{"formula": "monoclinic ordered Rb0.5K0.5O", "sg": "C2/m", "case": "(2+2) SL", "xc": "DFT-PBEsol", "Debye temperature from elastic constants [K]": 259.2}